Calculations on L10 NiPt (magnetic moments reversed on every other (100) plane) with PBEsol yield an atomic volume of 13 Å^3/atom.
Calculations on SnSSe (P-6m2) with PBE+D3(BJ) yield an atomic volume of 23 Å^3/atom.